With r²SCAN, we obtain for CaBeH₄ in I4₁/amd a computed E_gap of 4.22 eV. With HSE06, we obtain for BaMgCdAs₂ in I4̄m2 a computed E_gap of 0.82 eV. Calculations on PbLa₂Se₄ in I4̄2d with DD-r2SCANH with spin-orbit coupling yield a computed E_gap of 2.35 eV. Experiment gives PbLa2Se4 (I-43d) a band gap of 1.26 eV (p-type). Calculations on Lu₂CuPS₂ in C2 with r²SCAN yield a computed E_gap of 0.46 eV. Calculations on Li₃Mn₇Cu₃P₇ in Cm with r²SCAN yield a computed E_gap of 0.00 eV. Calculations on La₅Os₂Bi in I4/mcm (spin-restricted) with PBE yield a computed E_gap of 0.00 eV. Calculations on LiCuTe in F-43m with HSE06 yield a computed E_gap of 2.25 eV. With r²SCAN, we obtain for NaScSe2 in Cmmm a computed E_gap of 1.38 eV. With PBEsol, we obtain for Ca2Fe2O5 in Ima2 a computed E_gap of 0.18 eV. Calculations on Pb₆Mg₂Ge₁₁O₃₀ in P3 with r2SCAN+rVV10 yield a computed E_gap of 3.34 eV. Calculations on NaTa₂O₄Cl₃ in I4/mmm with HSE06 yield a computed E_gap of 3.65 eV. With HSE06, we obtain for GaAsH₂ in P2₁3 a computed E_gap of 3.83 eV. With r²SCAN, we obtain for wolframite-type gallium niobate a computed E_gap of 3.59 eV. Calculations on Mg₃WN₄ in I4/mmm with HSE06 yield a computed E_gap of 0.00 eV. Calculations on Pb₂TeO₅ in C2/c with HSE06 yield a computed E_gap of 3.37 eV. With r²SCAN, we obtain for Rb₂Pd₃Te₄ in R3̄m a computed E_gap of 0.66 eV.